* NaOCN (space group P2_1/c, no. 14): PBE mass per unit volume 1.83 g/cm^3, energy of cohesion 5.29 eV/atom
* mikasaite (Fe2S3O12): r2SCAN+U mass per unit volume 3.02 g/cm^3, decomposition energy ΔEd (compound minus competing phases) -156 meV per atom; vs observed: density 3.1 g/cm³ (rhombohedral, 298 K)
* VAgTl2O4 (space group P2_1/m, no. 11): r2SCAN+rVV10 mass per unit volume 7.86 g/cm^3, decomposition energy ΔEd (compound minus competing phases) 33 meV per atom, energy of cohesion 4.56 eV/atom
* Zr2BaRaO6 (space group Fm-3m, no. 225): r2SCAN mass per unit volume 7.06 g/cm^3, decomposition energy ΔEd (compound minus competing phases) 1 meV per atom, energy of cohesion 6.75 eV/atom
* CsNaAg2Te2 (space group P-3m1): r2SCAN+rVV10 mass per unit volume 5.73 g/cm^3, decomposition energy ΔEd (compound minus competing phases) 6 meV per atom, energy of cohesion 2.91 eV/atom
* MoW2Te6 (space group Cm, no. 8): r2SCAN+rVV10 mass per unit volume 8.72 g/cm^3, decomposition energy ΔEd (compound minus competing phases) 24 meV per atom, energy of cohesion 4.32 eV/atom
* V2SiB2 (space group P6_3/mmc, no. 194): r2SCAN mass per unit volume 4.87 g/cm^3, decomposition energy ΔEd (compound minus competing phases) 209 meV per atom, energy of cohesion 5.82 eV/atom, D(EF) 0.45 per eV per atom
* CrFeSe2 (space group P-3m1, no. 164): r2SCAN mass per unit volume 6.22 g/cm^3, decomposition energy ΔEd (compound minus competing phases) 133 meV per atom, energy of cohesion 3.79 eV/atom, D(EF) 0.46 per eV per atom
* MoTiC2 (space group P6_3/mmc, no. 194): r2SCAN mass per unit volume 6.91 g/cm^3, energy of cohesion 7.01 eV/atom, D(EF) 0.08 per eV per atom
* ZrTh2H6 (space group I4/mmm, no. 139): r2SCAN+rVV10 mass per unit volume 8.72 g/cm^3, decomposition energy ΔEd (compound minus competing phases) 32 meV per atom, energy of cohesion 4.22 eV/atom, D(EF) 0.28 per eV per atom
* anticotunnite Rb2S: r2SCAN mass per unit volume 3.19 g/cm^3, decomposition energy ΔEd (compound minus competing phases) 14 meV per atom, energy of cohesion 2.68 eV/atom; vs observed: Rb2S (Fm-3m): density 2912 kg/m³ (298 K); Rb2S (antifluorite, Fm-3m): cohesive energy 189 kcal/mol
* TlPt2Y (space group P6_3/mmc, no. 194): r2SCAN mass per unit volume 13.69 g/cm^3, decomposition energy ΔEd (compound minus competing phases) 81 meV per atom, energy of cohesion 5.22 eV/atom, D(EF) 0.54 per eV per atom
* RuTiLaO6 (space group P4_2/m, no. 84): r2SCAN mass per unit volume 5.54 g/cm^3, decomposition energy ΔEd (compound minus competing phases) 58 meV per atom, energy of cohesion 6.12 eV/atom
* V5Se4 (space group I4/m, no. 87): r2SCAN mass per unit volume 5.78 g/cm^3, decomposition energy ΔEd (compound minus competing phases) 70 meV per atom, energy of cohesion 4.59 eV/atom, D(EF) 0.07 per eV per atom
* La2CH2 (space group Pnma): r2SCAN+rVV10 mass per unit volume 5.68 g/cm^3, energy of cohesion 4.47 eV/atom, D(EF) 0.055 per eV per atom
* VMn2NiO6 (space group P1, no. 1): r2SCAN+rVV10 mass per unit volume 5.42 g/cm^3, decomposition energy ΔEd (compound minus competing phases) 19 meV per atom, energy of cohesion 5.49 eV/atom, D(EF) 0.09 per eV per atom
* Ag4Pd2Ba3Ge6 (space group I4/mmm, no. 139): r2SCAN mass per unit volume 7.37 g/cm^3, decomposition energy ΔEd (compound minus competing phases) 32 meV per atom, energy of cohesion 3.74 eV/atom, D(EF) 0.35 per eV per atom
* W4VTaC3 (space group Cm, no. 8): r2SCAN mass per unit volume 14.93 g/cm^3, decomposition energy ΔEd (compound minus competing phases) 99 meV per atom, energy of cohesion 7.72 eV/atom, D(EF) 0.42 per eV per atom
* Fe4PbO2F10 (space group Amm2, no. 38): r2SCAN+U mass per unit volume 4.55 g/cm^3, decomposition energy ΔEd (compound minus competing phases) 57 meV per atom
* MgBaTe2 (space group P2_1/c, no. 14): r2SCAN+rVV10 mass per unit volume 4.71 g/cm^3, energy of cohesion 3.79 eV/atom
* Li2BeH4 (space group Fd-3m): r2SCAN mass per unit volume 0.35 g/cm^3, energy of cohesion 2.54 eV/atom
* Pt2LuGd2 (space group C2/m, no. 12): r2SCAN mass per unit volume 11.99 g/cm^3, decomposition energy ΔEd (compound minus competing phases) 41 meV per atom, energy of cohesion 5.82 eV/atom, D(EF) 0.65 per eV per atom
* GdNi2B2C (space group I4/mmm): r2SCAN mass per unit volume 7.84 g/cm^3, decomposition energy ΔEd (compound minus competing phases) -29 meV per atom, energy of cohesion 6.08 eV/atom, D(EF) 0.41 per eV per atom
* RaOs2O6 (space group Fd-3m): r2SCAN mass per unit volume 9.03 g/cm^3, decomposition energy ΔEd (compound minus competing phases) -8 meV per atom, energy of cohesion 5.49 eV/atom